First-principles data

crystal, symmetry, system, method, remark, result
Zr3CoSi3, C2/m, "neutral Zr vacancy (10-fold site), 42-atom cell, from the pure elements", HSE06, doubtful: it includes the strain energy of another functional's geometry, formation energy 3.97 eV
RuMgAs, "P4/nmm, No. 129", "Co at the Ru position, 1/8 substitution", r²SCAN, -, density of states within about 0.4 eV of the Fermi level 0.478 states/eV per atom
IrMnCrSi, "F-43m, No. 216", "(110) surface plane, 4.1 Å thick layer", PBEsol+SOC, -, "density of states within about 0.2 eV of the Fermi level 1.032 states/eV per atom; largest spin moment on one atom 3.760 μB; largest orbital moment on one atom, in size 0.032 μB"
rubidium tin trichloride, "P21/m, No. 11", "(100) surface plane, 22.0 Å thick layer", HSEsol, -, electron affinity 2.40 eV
ordered Hf0.75Zr0.25S1.25Te0.75, "Pm, No. 6", "neutral vacancy on the S sublattice (site 2 of 5), 24-site supercell, all Δμ = 0 relative to the elemental phases", HSE06+D3(BJ), doubtful: it includes the strain energy of another functional's geometry, formation energy 4.69 eV
AgCu4, P4/nmm, "(100) surface, 10.8 Å film", r²SCAN, doubtful: this method may have relaxed the cell to another structure than the given one, density of states within about 0.2 eV of the Fermi level 0.276 states/eV per atom
PdPt3Y2Ge4, "P-4m2, No. 115", "neutral vacancy on the Ge sublattice (site 3 of 3), 30 atoms per supercell", OFR2, -, density of states within about 0.4 eV of the Fermi level 0.483 states/eV per atom
SnSSe, "P63mc, No. 186", "isolated sheet, 4 monolayers", LAK, doubtful, electron affinity 6.23 eV
InBiS, C2/m, "sheet, 1 layer", MS-PBEl, -, electron affinity 3.29 eV
Cu2RuSc8, "C2/m, No. 12", -, HSE06, -, density of states within about 0.4 eV of the Fermi level 0.446 states/eV per atom
ZnAg2Sc, "Cmcm, No. 63", -, PBEsol, -, formation energy -0.23 eV per atom
LaCuO3, Pbcm, "(010) surface, 12.6 Å film", r²SCAN, -, surface energy 1.05 J/m²
Hf2Zr2NbS10, P-3m1, "neutral Nb interstitial, 45-atom cell", r2SCAN+D3(BJ), -, density of states within about 0.4 eV of the Fermi level 0.356 states/eV per atom
Sn2HfS4Se2, "C2/m, No. 12", "isolated sheet, 1-layer", HSE12s, -, mean electron effective mass 0.60 electron masses
Bi2Au3K2Fr, "R-3m, No. 166", -, HSE06, -, calculated band gap 1.38 eV
Al4LuLa3O12, "Im-3m, No. 229", -, HISS, -, calculated band gap 5.61 eV